{"formula": "a free-standing (001) film of 6 cation layers cut from polar orthorhombic (Pca21) ZrO2", "case": "polar axis c, 1×2 cell, with 2 × (OH⁻ added on the positive face and H⁺ added on the negative face), doped with 1 Ba for Zr and 1 O vacancy per 53 Å² cell, dopants in the outermost cation layer at the polarization's positive face", "xc": "r2SCAN on r2SCAN+rVV10 geometries", "remark": "not checked against measurements; includes a lasting rearrangement of the host", "solution energy per barium atom from rock-salt BaO, releasing monoclinic ZrO2 [eV per Ba]": -1.776}